SiO2/4H-SiC(1-100), C on Si's site (charge 0; 2.0 Å into the 4H-SiC from the interface; nearest its centre are C at 0.0 Å, C at 1.7 Å and C at 1.7 Å) in a stack | PBEsol on HSE06 geometries (remark: atoms' shifts narrowly missed their lab check; one small model of the interface) | defect-induced initial-state C 1s binding-energy shift averaged over 4 atoms 1.7 Å from the defect center 0.72 eV | defect-induced initial-state Si 2p CLS of a single atom at 2.9 Å from the centre of the defect -0.02 eV | mean initial-state Si 2p core-electron binding energy shift (ΔCEBE) induced by the defect on 2 atoms lying 3.0 Å from its centre, the lower in value of 2 classes at that radius -0.07 eV | defect-induced Si 2p XPS binding energy shift in the initial-state approximation, averaged over the 5 atoms forming the higher-valued of 2 sets located 3.0 Å from the center of the defect 0.00 eV | defect-induced initial-state Si 2p binding-energy shift averaged over 3 atoms 3.1 Å from the defect center 0.05 eV | defect-induced initial-state O 1s CLS of a single atom at 3.2 Å from the centre of the defect -0.03 eV
ZB ZnS containing 4.17% calcium (cation basis), fully relaxed Zn46Ca2S48 supercell, one special quasi-random structure | PBEsol (remark: not checked against measurements) | total energy difference with respect to the wurtzite phase -3.1 meV per formula unit
first intermediate in the aqueous cleavage of the Si-O bond of Si(CH3)2-O in the ring Si(CH3)2O(SiH2O) (a cluster model of a low-k organosilicate) by H3PO4, 3 further explicit waters, etchant at 1 mol/L, associative path; at this point: adduct | B3LYP-D4/C-PCM | distance between the central Si and the leaving O 1.763 Å
A-type La2O3, N-H pair (N(O)–H(i)), charge -1, spin 1/2, on the O site with 6 La at a mean 2.73 Å, about C3v symmetry, nucleus: La with 7 O at 2.36 to 2.82 Å, 4.23 Å from the atom with the most spin, mean of 3 alike | DD-PBE0 on HSE06 geometries (remark: hardly checked against measurements for such a metal; this charge is never the stable one; the orbital term is left out, and may be large; the isotropic part lacks core polarization) | isotropic HFCC for lanthanum-139 -9.63 MHz | ¹³⁹La dipolar hyperfine term A_dip (A∥ = A_iso + 2A_dip) 2.26 MHz
(101) surface of α-cristobalite SiO2 with 4.9 Q³ silanols/nm², band of the antisymmetric deformation of CH3 bonded to C (6 modes per cell) at the reacting site after the step O-HfCl3* + tBuOH → O-HfCl2(OtBu)* + HCl (earlier: HfCl4 binds at O-H and loses Cl as HCl), A_cell = 1.6 nm² | PBEsol (remark: not checked against measurements; the product may have lower forms) | infrared band strength per cell for out-of-plane polarisation 8.3 km/mol
Cu (Fm-3m), ordered alloy with Pd on 1 of 16 Cu sites, neutral Cu15Pd cell of symmetry Im-3m, in tension along [110], other stresses relaxed | RPBE | tensile Cauchy stress σ at a strain of 1% 1.17 GPa | tensile Cauchy stress σ at a strain of 2.5% 2.52 GPa | tensile Cauchy stress σ at a strain of 5% 3.89 GPa | tensile Cauchy stress σ at a strain of 6.2% 4.25 GPa | tensile Cauchy stress σ at a strain of 7.5% 4.38 GPa | tensile Cauchy stress σ at a strain of 8.8% 4.27 GPa
non-crystalline Ga-Zn oxide of metal composition Ga:Zn = 1:1, Ga atom (with a share of the trapped electrons; neighbours O at 1.85, 1.86 and 2.13 Å; nearest metal Ga at 2.41 Å; 2.76 Å from the defect) at interstitial H (charge -1; as a hydroxyl; nearest metals Zn at 2.2 Å, Zn at 2.5 Å, Ga at 2.7 Å, Ga at 2.8 Å and Ga at 3.0 Å) | LAK ΔSCF on r2SCAN geometries (remark: not checked against measurements; a learned potential made the glass; metals trap two of the electrons; without the cell's charged background, about 0.2 eV higher per unit of positive charge) | Ga 2p XPS binding energy shift vs. the mean over Ga atoms in the defect-free film -0.70 eV
CH3CH2OH coadsorbed with EtCp on Rh(111) (EtCp preadsorbed at 1.9 nm⁻²), lateral cell area: 1.57 nm² | rev-vdW-DF2 | net charge of the adsorbed species by Bader analysis -0.08 e | change in work function due to adsorption 0.18 eV | upper end of the adsorbate's harmonic vibrational spectrum 3263 cm⁻¹